Calculated properties

Q: What does HSE give for Ba2HfS4 (I4/mmm) (-0.75% biaxial strain in the (001) plane)?
A: The theoretical energy band gap is 1.4 eV.

Task: estimate the HSE result for Na2MgSiTe4 (I-42m, No. 121).
Answer: ρ 4.278 g/cm3, average nearest-neighbor distance ⟨d$_{NN}$⟩ 2.780 angstrom, a 8.199 angstrom, c 7.029 angstrom and mean radius of the first coordination shell around the tellurium site 2.525 angstrom

Q: What does MS-B86bl give for orthorhombic CdSiAsN (I2$_{1}$2$_{1}$2$_{1}$) (remark: doubtful: it includes the strain energy of another functional's geometry)?
A: The enthalpy of formation is -0.1 eV atom⁻¹.

Task: estimate the HSE result for Ta4Ni5Ir3 (C2/m).
Answer: density of states within about 0.4 eV of the Fermi energy 0.573 states/eV per atom and alloy formation enthalpy from the Cmmm parent compounds TaIr$_{2}$ and TaNi$_{2}$ 10.91 meV atom⁻¹

Q: What does rVV10 give for monoclinic La$_{2}$YCl$_{3}$ (C2/m)?
A: The bulk modulus B is 24 GPa.

Task: estimate the LDA result for Zn2SeTe (P3m1).
Answer: theoretical energy band gap 0.5 eV
Experimentally, ZnSe0.5Te0.5 (alloy, F-43m) has a band gap of 2.3 eV.

Q: What does LDA give for hcp Cd (remark: doubtful: it relaxed to a cell whose proportions differ from the given one's by over 8%)?
A: The lowest ω$_{opt}$(Γ) (< 0 if imaginary) is 43.33 cm-1.

Q: What does OFR2 give for trigonal ordered Mg$_{0.5}$Hg$_{0.25}$Zn$_{0.25}$S (P3m1) (at 2 GPa)?
A: The theoretical energy band gap is 1.3 eV.

Task: estimate the r2SCAN+SOC result for rhombohedral Y$_{2}$Se$_{3}$ (R$\bar{3}$c).
Answer: electron effective mass 0.88 m0

Q: What does AM05 give for Pt4Cu (I4/mmm) (remark: doubtful: it includes the strain energy of another functional's geometry)?
A: The enthalpy of formation is 0.0 eV atom⁻¹.

Task: estimate the r²SCAN result for tetragonal Mn$_{2}$OSe (I$\bar{4}$2d) (in the Zn$_{2}$OSe lattice).
Answer: density of states within about 0.2 eV of the Fermi energy 0.094 states/eV per atom, spin polarization around the Fermi energy 23.42 % and highest spin magnetic moment among all atomic sites 4.100 Bohr magnetons

Q: What does HSE give for trigonal MgCd$_{3}$Zn$_{2}$Se$_{6}$ (P3m1)?
A: The a is 4.212 angstrom, the c is 20.78 angstrom, the ρ is 5.027 g/cm3, the average nearest-neighbor distance ⟨d$_{NN}$⟩ is 2.560 angstrom, the shortest Se–neighbor distance in the first coordination shell is 2.470 angstrom and the largest Se–ligand distance in the first coordination shell is 2.658 angstrom.

Q: What does r²SCAN give for tetragonal YFe$_{2}$Ga$_{2}$C (P4/mmm)?
A: The V/N is 13 Å^3/atom.

Task: estimate the HSE result for tetragonal Cu$_{4}$PtAl$_{5}$ (P4/mmm).
Answer: V/N 14 Å^3/atom

Q: What does GGA-PBEsol give for trigonal HfCr$_{2}$SiC$_{4}$ (P3m1)?
A: The V/N is 11 Å^3/atom.

Task: estimate the r²SCAN result for orthorhombic La$_{2}$Y$_{2}$O$_{4}$TeSe (Amm2) (biaxial ε$_{∥}$ = +2%, (001) plane).
Answer: V/N 21 Å^3/atom

Task: estimate the LDA result for orthorhombic Zr$_{2}$NbCo$_{2}$ (Immm) (remark: doubtful: it includes the strain energy of another functional's geometry).
Answer: enthalpy of formation -0.3 eV atom⁻¹

Q: What does GGA-PBEsol give for tetragonal ordered CdSn$_{0.5}$Si$_{0.5}$P$_{2}$ (I$\bar{4}$)?
A: The directional harmonic mean hole mass ⟨1/m$_{h}$*⟩⁻¹ is 0.293 m0, the modulus of rigidity (Hill average) is 34.26 GPa, the VRH Young's modulus is 88.86 GPa, the elastic stiffness c11 is 105.5 GPa and the elastic stiffness c12 is 55.87 GPa.

Q: What does HSE give for CdTiTa (P4/nmm)?
A: The theoretical energy band gap is 0.0 eV.

Q: What does r²SCAN give for Cs2YLuS4 (P-3m1) (on the lattice of Cs2LaLuS4) (remark: without LO-TO splitting)?
A: The highest-frequency Γ mode without LO–TO splitting is 283 cm-1.

Task: estimate the GGA-PBEsol result for tetragonal Hf$_{2}$Au$_{3}$Rh (P4mm).
Answer: V/N 17 Å^3/atom

Task: estimate the GGA-PBEsol result for cubic ScPt$_{7}$ (Fm$\bar{3}$m).
Answer: Poisson's ratio (Voigt–Reuss–Hill average) 0.357, speed of sound (longitudinal, polycrystalline) 4.352 km s⁻¹, isotropic aggregate V$_{S}$ 2.052 km s⁻¹ and θ$_{D}$ from elastic constants 277.2 K

Q: What does PET-OMat-S (machine-learned potential) give for orthorhombic Cu$_{2}$ZnHfS$_{2}$Te$_{2}$ (Fmm2) (at 4 GPa)?
A: The V/N is 23 Å^3/atom.

Task: estimate the GGA-PBEsol result for Mn2Fe2Ni (I4mm) (remark: doubtful).
Answer: elastic stiffness c13 142.4 GPa, elastic stiffness c33 320.4 GPa, elastic stiffness c44 140.5 GPa, highest spin magnetic moment among all atomic sites 2.304 Bohr magnetons, Poisson's ratio (Voigt–Reuss–Hill average) 0.269 and speed of sound (longitudinal, polycrystalline) 6.269 km s⁻¹

Task: estimate the BLYP+U result for NiWO4 (P2/c) (+1.5% biaxial strain in the (100) plane) (remark: not the ground state).
Answer: magnetization M 0.3 μB per atom

Q: What does PBEsol+D3(BJ) give for ZnCP2 (R-3m)?
A: The enthalpy of formation is 0.6 eV atom⁻¹.

Task: estimate the r2SCAN+D3(BJ) result for ScZr3 (Pmm2) (remark: doubtful: the average over energy may be far from the value at the Fermi level itself, and can even change the other way).
Answer: density of states within about 0.2 eV of the Fermi energy 0.818 states/eV per atom and mean magnitude of the group velocity on the Fermi surface 2.733 10⁵ m/s

Task: estimate the r²SCAN result for tetragonal AgGa$_{2}$AsTe$_{2}$ (I$\bar{4}$m2) (in the AgIn$_{2}$AsTe$_{2}$ lattice).
Answer: average nearest-neighbor distance ⟨d$_{NN}$⟩ 2.711 angstrom and mean Ga-site bond distance (CN = 4) 2.687 angstrom

Task: estimate the GGA-PBEsol result for Zn3Pt6CoNi2 (C2/m) (remark: without LO-TO splitting).
Answer: highest-frequency Γ mode without LO–TO splitting 243 cm-1

Task: estimate the LDA result for cubic SrHg$_{3}$F$_{8}$ (Pm$\bar{3}$m).
Answer: modulus of rigidity (Hill average) 26.32 GPa, VRH Young's modulus 73.52 GPa, highest zone-center phonon frequency of the computed cell 395.2 cm-1, Poisson's ratio (Voigt–Reuss–Hill average) 0.397, speed of sound (longitudinal, polycrystalline) 4.281 km s⁻¹ and isotropic aggregate V$_{S}$ 1.772 km s⁻¹

Q: What does MACE-MPA-0 (machine-learned potential) give for orthorhombic Mg$_{2}$Pd$_{2}$Al (Immm)?
A: The enthalpy of formation is -0.7 eV atom⁻¹.

Q: What does PET-MAD-S 1.6 (machine-learned potential) give for cubic ordered Mg$_{0.75}$Zn$_{0.25}$O (Pm$\bar{3}$m) (biaxial ε$_{∥}$ = +1%, (001) plane)?
A: The V/N is 10 Å^3/atom.